Simulation summary

clean rutile SnO2(110), surface O atom (bonded to 3 Sn; 1.3 Å below the surface's top heavy atom; one of 12 alike) by r2SCAN+rVV10 => shortest O-Sn bond distance 2.05 Å, largest bond length d(O–Sn) 2.11 Å